DFT results

Calculations on N$_{2}$SrTh in #166 with r2SCANh yield an electronic contribution to the dielectric constant of 6.46, a frequency of the lowest-lying optic mode at the zone centre of 87 cm-1 and a top of the phonon spectrum at Γ with the LO–TO correction applied of 539 cm-1.